methylated amorphous SiO2 with 2.8 Si-CH3/nm² and 1.4 OH/nm² (model of SiOCH), reaction O-H* + Ru(EtCp)(NC4H4) → O-Ru(EtCp)* + pyrrole (Ru(EtCp)(NC4H4) = (ethylcyclopentadienyl)(pyrrolyl)ruthenium), 1.45 nm² periodic slab, gas held at 10 Pa by transition-state theory on rev-vdW-DF2//r2SCAN+rVV10 (remark: this method missed its lab check on sticking probabilities; one patch of a glass that a learned potential made; the slab may have a lower form) -> Arrhenius activation energy referenced to the adsorbed state at 250 °C 1.18 eV, log10 k_fwd (k_fwd in s⁻¹, adsorbed reactant) at 250 °C 0.9, log k_b (base 10, backward reaction, s⁻¹) at 250 °C 8.9, log10 of the probability of reaction per gas-surface collision at 250 °C -10.5
an antiparallel bilayer of CdI2-type ZnCl2 on H-MoTe2 with its upper layer shifted 1/6 of the cell's long diagonal from AbA AcB stacking, sites lettered from the bottom, anions in capitals, strained to a common lattice, AbA BaC is at 1/3 by r2SCAN+rVV10 (remark: not checked against measurements) -> E − E(AbA BaC) 34.33 meV per unit cell, spacing of the atomic planes bounding the van der Waals gap 3.742 Å, change in electrostatic potential from the bottom vacuum to the top vacuum 97.7 mV
perovskite-phase CaTiO3, (001) layer, -3% equibiaxial strain, Pm space group, pc axes a ≤ b by r2SCAN+rVV10 (remark: not checked against measurements; the cell is polar, so this may be a frozen ferroelectric's response) -> ionic polarization calculated from formal charges 19.7 μC/cm²
(Mg, W)-codoped w-AlN with Mg on 12.5% and W on 4.17% of cation sites, 0 GPa, Al40Mg6W2N48 quasirandom supercell, single configuration by r2SCAN+rVV10 (remark: not checked against measurements) -> a-axis lattice parameter 3.157 Å, unit-cell edge c 4.994 Å
wurtzite AlN in P63mc, Cl on N's site, charge +1, spin 1/2, about Cs symmetry, nucleus: Al with 4 N at 1.85 to 1.92 Å, 4.84 Å from the atom with the most spin by HSE06 -> ²⁷Al nuclear quadrupole coupling constant (NQCC) 3.33 MHz, asymmetry parameter η 0.55, local spin population from Voronoi analysis 0.010 electrons, atomic s spin population ρ_s (PAW sphere) 0.002 electrons, PAW-sphere p spin population of the atom 0.002 electrons, atomic d spin population ρ_d (PAW sphere) 0.001 electrons
Ga dangling bond (backed by three N) with added F near the interface of SiO2 on the polar faces of Al0.25Ga0.75N, site in Al0.25Ga0.75N, distance to interface 1 = 0.6 Å, Al0.25Ga0.75N(0001) metal face next to SiO2 by HISS (remark: one site in one model; the site was built around H, so may be tight; a lower structure may be missing; the passivant also bonds to other atoms; not checked against measurements) -> detachment energy of fluorine as a free atom, with the charge state staying at 0 5.49 eV, fluorine binding energy referenced to the free atom (Fermi energy at the Al0.25Ga0.75N valence-band maximum, positive if favourable) 1.91 eV, E_b vs. free F atom (E_F = E_v + E_g/2 in Al0.25Ga0.75N, > 0 if bound) 4.21 eV, F binding energy relative to the gas-phase atom (positive when bound, electron chemical potential at the Al0.25Ga0.75N CBM) 5.14 eV
amorphous InGaZnO4 (cooled at 270 K/ps), Zn atom (bonded to 3 O and 1 H; to 4 O without the defect; 1.66 Å from the defect) at an O vacancy holding one H (charge -1; as H on metal; the missing O was bonded to 1 In and 3 Zn; nearest metals In at 1.6 Å, In at 1.8 Å, Zn at 2.0 Å, Zn at 3.6 Å and In at 3.9 Å) by LAK on r2SCAN geometries (remark: such values missed their lab check; a learned potential made the glass; metals trap two of the electrons, and in HSE06 such forms are almost never as stable as charge +1; includes a lasting rearrangement of the glass) -> C_Q(⁶⁷Zn) 20.9 MHz
α-Al$_2$O$_3$ in R-3c, no. 167, bismuth-on-aluminum substitution, lowest formation energy configuration for each q by DD-r2SCAN (remark: not checked against measurements) -> relaxation volume ΔV_rel of the +2 charge state, Fermi energy at the valence band edge 12.9 Å^3, relaxation volume for q = +2, E_F at the CBM 29.0 Å^3, dE_f/dε_∥ ((001) biaxial strain, tension positive, charge state +2, E_F = E_VBM) -203 meV/%, dE^f/dε under [100] uniaxial tension, charge state +2, E_F = E_V -72 meV/%